* amorphous SbTeSe (atomic ratio Sb:Te:Se = 40:14:46): r2SCAN+rVV10 (remark: a learned potential made the glass) material density 5.350 g cm⁻³, Young's modulus (Y) 17.3 GPa, mean coordination number 2.56, bond length averaged over all bonds 2.704 Å, E_form -0.151 eV/atom
* amorphous Fe51Co34B15: DFT-r2SCAN (remark: a learned potential made the glass) material density 7.810 g cm⁻³, mean coordination number 12.3, bond length averaged over all bonds 2.482 Å, E_form 0.0293 eV/atom
* amorphous WIrPt (atomic ratio W:Ir:Pt = 52:27:21): DFT-r2SCAN (remark: a learned potential made the glass) material density 19.80 g cm⁻³, mean coordination number 12.0, bond length averaged over all bonds 2.800 Å, E_form 0.0503 eV/atom
* amorphous Al–Si–La–O (15.2 at.% Al, 12.6 at.% Si, 9.7 at.% La and 62.5 at.% O): a learned potential mass density ρm 3.716 g cm⁻³, number density n 71.82 atoms/nm³, average cation coordination number 4.924
* amorphous NiAuP (atomic ratio Ni:Au:P = 79:11:10): DFT-r2SCAN (remark: a learned potential made the glass) material density 10.17 g cm⁻³, mean coordination number 11.9, bond length averaged over all bonds 2.514 Å, E_form -0.0311 eV/atom
* amorphous Zn–W–In–Si–O (23.6 at.% Zn, 7.9 at.% W, 4.3 at.% In, 3.5 at.% Si and 60.7 at.% O): r2SCAN+rVV10 (remark: a learned potential made the glass) material density 5.769 g cm⁻³, Young's modulus (Y) 74.1 GPa, average cation coordination number 4.63, bond length averaged over all bonds 1.952 Å, E_form -1.96 eV/atom
* amorphous Bi–Nb–O (23.2 at.% Bi, 12 at.% Nb and 64.8 at.% O): r2SCAN+rVV10 (remark: a learned potential made the glass) material density 7.197 g cm⁻³, Young's modulus (Y) 51.6 GPa, average cation coordination number 5.58, bond length averaged over all bonds 2.205 Å, E_form -1.99 eV/atom
* amorphous GeAsS (atomic ratio Ge:As:S = 22:19:59): a learned potential mass density ρm 2.836 g cm⁻³, number density n 34.77 atoms/nm³, mean coordination number 2.633
* amorphous Al–B–Si–O (16.3 at.% Al, 11 at.% B, 10.6 at.% Si and 62.1 at.% O): r2SCAN+rVV10 (remark: a learned potential made the glass) material density 2.461 g cm⁻³, Young's modulus (Y) 75.7 GPa, average cation coordination number 3.89, bond length averaged over all bonds 1.650 Å, E_form -2.91 eV/atom
* amorphous W51B40Ta9: DFT-r2SCAN (remark: a learned potential made the glass) material density 15.41 g cm⁻³, mean coordination number 11.4, bond length averaged over all bonds 2.592 Å, E_form -0.0307 eV/atom
* amorphous CoNiP (atomic ratio Co:Ni:P = 68:11:21): DFT-r2SCAN (remark: a learned potential made the glass) material density 8.088 g cm⁻³, mean coordination number 11.9, bond length averaged over all bonds 2.474 Å, E_form -0.128 eV/atom
* amorphous Al51Bi35La14 oxide: r2SCAN+rVV10 (remark: a learned potential made the glass) material density 5.981 g cm⁻³, Young's modulus (Y) 83.7 GPa, average cation coordination number 4.97, bond length averaged over all bonds 2.116 Å, E_form -2.64 eV/atom
* amorphous La–Al–O (26 at.% La, 14 at.% Al and 60 at.% O): a learned potential mass density ρm 5.262 g cm⁻³, number density n 64.02 atoms/nm³, average cation coordination number 5.801
* amorphous Si–Al–Y–O (22.1 at.% Si, 10.7 at.% Al, 2.8 at.% Y and 64.4 at.% O): r2SCAN+rVV10 (remark: a learned potential made the glass) material density 2.728 g cm⁻³, Young's modulus (Y) 83.1 GPa, average cation coordination number 4.25, bond length averaged over all bonds 1.752 Å, E_form -3.09 eV/atom
* amorphous La–Zr–O–N (37.3 at.% La, 3.2 at.% Zr, 53.5 at.% O and 5.9 at.% N): r2SCAN+rVV10 (remark: a learned potential made the glass) material density 6.163 g cm⁻³, Young's modulus (Y) 82.0 GPa, average cation coordination number 6.13, bond length averaged over all bonds 2.431 Å, E_form -3.41 eV/atom
* amorphous GeTe (atomic ratio Ge:Te = 46:54): r2SCAN+rVV10 (remark: a learned potential made the glass) material density 5.594 g cm⁻³, Young's modulus (Y) 28.9 GPa, mean coordination number 2.96, bond length averaged over all bonds 2.740 Å, E_form 0.0601 eV/atom
* amorphous TiCuMgB (atomic ratio Ti:Cu:Mg:B = 55:12:7:26): DFT-r2SCAN (remark: a learned potential made the glass) material density 4.669 g cm⁻³, mean coordination number 11.7, bond length averaged over all bonds 2.672 Å, E_form -0.191 eV/atom
* amorphous Si–B–P–O (18.2 at.% Si, 13.3 at.% B, 3.5 at.% P and 65 at.% O): r2SCAN+rVV10 (remark: a learned potential made the glass) material density 2.137 g cm⁻³, Young's modulus (Y) 46.2 GPa, average cation coordination number 3.66, bond length averaged over all bonds 1.531 Å, E_form -2.73 eV/atom
* amorphous B–Si–Li–O (17.4 at.% B, 13.7 at.% Si, 10.4 at.% Li and 58.6 at.% O): r2SCAN+rVV10 (remark: a learned potential made the glass) material density 2.206 g cm⁻³, Young's modulus (Y) 53.7 GPa, average cation coordination number 3.65, bond length averaged over all bonds 1.641 Å, E_form -2.69 eV/atom
* amorphous La45Si33Al22 oxide: a learned potential mass density ρm 4.479 g cm⁻³, number density n 68.91 atoms/nm³, average cation coordination number 5.494
* amorphous Zr–Ti–O (17 at.% Zr, 16.3 at.% Ti and 66.7 at.% O): r2SCAN+rVV10 (remark: a learned potential made the glass) material density 4.801 g cm⁻³, Young's modulus (Y) 137 GPa, average cation coordination number 6.21, bond length averaged over all bonds 2.054 Å, E_form -3.49 eV/atom
* amorphous SbTeS (atomic ratio Sb:Te:S = 40:28:32): r2SCAN+rVV10 (remark: a learned potential made the glass) material density 4.996 g cm⁻³, Young's modulus (Y) 20.4 GPa, mean coordination number 2.58, bond length averaged over all bonds 2.687 Å, E_form -0.112 eV/atom
* amorphous GeTeS (atomic ratio Ge:Te:S = 32:20:48): r2SCAN+rVV10 (remark: a learned potential made the glass) material density 3.648 g cm⁻³, Young's modulus (Y) 20.8 GPa, mean coordination number 2.67, bond length averaged over all bonds 2.355 Å, E_form -0.192 eV/atom
* amorphous CoCuZrB (atomic ratio Co:Cu:Zr:B = 71:7:7:15): DFT-r2SCAN (remark: a learned potential made the glass) material density 8.286 g cm⁻³, mean coordination number 12.1, bond length averaged over all bonds 2.485 Å, E_form 0.0122 eV/atom
* amorphous CoZrFeNi (atomic ratio Co:Zr:Fe:Ni = 62:17:14:7): DFT-r2SCAN (remark: a learned potential made the glass) material density 8.219 g cm⁻³, mean coordination number 12.4, bond length averaged over all bonds 2.631 Å, E_form -0.0310 eV/atom
* amorphous Si–K–P–O (18.2 at.% Si, 9.1 at.% K, 9.1 at.% P and 63.6 at.% O): r2SCAN+rVV10 (remark: a learned potential made the glass) material density 2.314 g cm⁻³, Young's modulus (Y) 36.3 GPa, average cation coordination number 4.72, bond length averaged over all bonds 2.042 Å, E_form -2.69 eV/atom
* amorphous NiTiB (atomic ratio Ni:Ti:B = 50:17:33): DFT-r2SCAN (remark: a learned potential made the glass) material density 6.911 g cm⁻³, mean coordination number 11.5, bond length averaged over all bonds 2.394 Å, E_form -0.339 eV/atom
* amorphous GeTeS (atomic ratio Ge:Te:S = 33:17:50): r2SCAN+rVV10 (remark: a learned potential made the glass) material density 3.444 g cm⁻³, Young's modulus (Y) 19.1 GPa, mean coordination number 2.66, bond length averaged over all bonds 2.337 Å, E_form -0.202 eV/atom
* amorphous Ta40Zr40Ge20 oxide: r2SCAN+rVV10 (remark: a learned potential made the glass) material density 6.280 g cm⁻³, Young's modulus (Y) 100 GPa, average cation coordination number 5.78, bond length averaged over all bonds 2.016 Å, E_form -3.01 eV/atom
* amorphous ZrCuTi (atomic ratio Zr:Cu:Ti = 67:28:5): DFT-r2SCAN (remark: a learned potential made the glass) material density 6.843 g cm⁻³, mean coordination number 12.2, bond length averaged over all bonds 3.032 Å, E_form 0.0209 eV/atom
* amorphous Si52Al24Y24 oxide: r2SCAN+rVV10 (remark: a learned potential made the glass) material density 3.252 g cm⁻³, Young's modulus (Y) 86.1 GPa, average cation coordination number 4.66, bond length averaged over all bonds 1.890 Å, E_form -3.23 eV/atom
* amorphous La–Nb–O (16.7 at.% La, 16.7 at.% Nb and 66.7 at.% O): r2SCAN+rVV10 (remark: a learned potential made the glass) material density 5.486 g cm⁻³, Young's modulus (Y) 72.9 GPa, average cation coordination number 6.54, bond length averaged over all bonds 2.274 Å, E_form -3.35 eV/atom